Computed values

Calculations on neutral V_Ti in a sheet of Ti2CF2 (45-atom cell, from the pure elements) with DFT-r2SCAN (remark: doubtful) yield an E_form of 3.36 eV.

With DFT-r2SCAN, we obtain for a neutral O interstitial in HfSnO4 (Cmmm) (48-atom cell, from the pure elements) an E_form of 1.86 eV.

Calculations on neutral In_Pd in tetragonal HfPdIn2 (P4/mmm) (32-atom cell, from the pure elements) with r2SCAN+SOC (remark: doubtful: it includes the strain energy of another functional's geometry) yield an E_form of 2.16 eV.

Calculations on a neutral In vacancy (site 1 of 7) in In7N2P2Sb3 (R3m) (42-atom cell, from the pure elements) with PET-OMAD-S (machine-learned potential) yield an E_form of -0.34 eV.

With DFT-r2SCAN, we obtain for a neutral Co vacancy (site 3 of 3) in Hf2ZrCo9 (C2/m) (36-atom cell, from the pure elements) (remark: doubtful) an E_form of 1.79 eV.

With DFT-HSE06, we obtain for neutral Pt_La (site 2 of 4) in triclinic La8Ru3Pt2 (P-1) (26-atom cell, from the pure elements) (remark: doubtful: it includes the strain energy of another functional's geometry) an E_form of 0.66 eV.

Calculations on a neutral Ge vacancy (site 7 of 8) in Ge8SiC (Imm2) (50-atom cell, from the pure elements) with DFT-r2SCAN yield an E_form of 1.80 eV.

With DFT-r2SCAN, we obtain for neutral V_Ti (next to 4 C and 2 O) in orthorhombic Ti4C3O (Cmmm) (32-atom cell, from the pure elements) an E_form of 4.98 eV.

Calculations on neutral V_Mg (site 4 of 7) in orthorhombic Mg14YSn (Amm2) (32-atom cell, from the pure elements) with DFT (LDA) (remark: doubtful: it includes the strain energy of another functional's geometry) yield an E_form of 1.01 eV.

With DFT-PBEsol, we obtain for neutral Ge_Zn in rhombohedral ZnGeN2 (R3m) (28-atom cell, from the pure elements) an E_form of 0.91 eV.

With DFT-PBEsol, we obtain for neutral V_Sn (site 1 of 2) in monoclinic SrCaSn2Te4 (P2/m) (32-atom cell, from the pure elements) an E_form of 1.71 eV.

Calculations on neutral V_Ti in orthorhombic TiGeO4 (Pmc2_1) (24-atom cell, from the pure elements) with DFT-HSE06 (remark: doubtful: it includes the strain energy of another functional's geometry) yield an E_form of 13.99 eV.

Calculations on neutral Ir_Ta in tetragonal TaWIr6 (P4/mmm) (32-atom cell, from the pure elements) with DFT-r2SCAN yield an E_form of 3.33 eV.

Calculations on neutral Vac_C (next to 6 Nb) in trigonal VNbCSn (P-3m1) (32-atom cell, from the pure elements) with r2SCAN+SOC (remark: doubtful) yield an E_form of 2.04 eV.

With SevenNet-0 (machine-learned potential), we obtain for a neutral C interstitial in HfZr2Ti3N6 (P2/m) (24-atom cell, from the pure elements) an E_form of 2.05 eV.

With DFT-PBEsol, we obtain for a neutral Mg-on-Ti antisite in MgTi3C (Pm-3m) (40-atom cell, from the pure elements) an E_form of 1.41 eV.

With BEEF-vdW, we obtain for a neutral Zr-on-Y antisite in Y2Zr2N3 (P-1) (35-atom cell, from the pure elements) (remark: doubtful: it includes the strain energy of another functional's geometry) an E_form of 0.03 eV.

With DFT-PBEsol, we obtain for neutral V_In in tetragonal ScTi2InC (P4/mmm) (30-atom cell, from the pure elements) an E_form of 4.11 eV.

Calculations on a neutral Ti-on-Pt antisite (13-fold site) in TiPt2CuAl2 (P2/m) (36-atom cell, from the pure elements) with DFT-HSE06 (remark: doubtful: it includes the strain energy of another functional's geometry) yield an E_form of 0.99 eV.

Calculations on neutral V_Sb (site 5 of 7) in triclinic InGa6Sb7 (P1) (28-atom cell, from the pure elements) with AM05 (remark: doubtful: it includes the strain energy of another functional's geometry) yield an E_form of 2.76 eV.

Calculations on a neutral Bi vacancy (12-fold site) in Ba2GeBi5 (I4mm) (32-atom cell, from the pure elements) with DFT-r2SCAN yield an E_form of 0.05 eV.

With PET-MAD-S 1.6 (machine-learned potential), we obtain for neutral V_Nb (14-fold site) in tetragonal Nb6WPt (I4/mmm) (32-atom cell, from the pure elements) an E_form of 2.28 eV.

Calculations on neutral V_Ge in tetragonal Mg2FeRh4Ge (P4/mmm) (32-atom cell, from the pure elements) with GAM (remark: doubtful: it includes the strain energy of another functional's geometry) yield an E_form of 4.72 eV.

With SCAN+rVV10, we obtain for neutral Ge_Zn (site 1 of 2) in tetragonal Zn3GeSb4 (I-42m) (32-atom cell, from the pure elements) (remark: doubtful: it includes the strain energy of another functional's geometry) an E_form of -0.37 eV.